tetragonal Hf$_2$In$_5$ in P4/mbm was studied in HSE06 (remark: doubtful: it includes the strain energy of another functional's geometry), where its formation energy equals -0.22 eV/atom.
A neutral O vacancy (4-fold site) in K2Pb2Ge2O7 in P-3 (26-atom cell, from the pure elements) was studied in r2SCAN, where its formation energy equals 3.58 eV.
Within BEEF-vdW, nickel incorporated on the rhodium sublattice in tetragonal HfRh$_2$Ga in I4/mmm (1/16 substitution) (remark: doubtful: it includes the strain energy of another functional's geometry) is found to have a substitution energy of 1.03 eV.
Within BLYP, the (100) surface of HfRuSi in Pnma (12.7 Å film) is found to have a density of states within about 0.2 eV of the Fermi level of 0.702 states/eV per atom.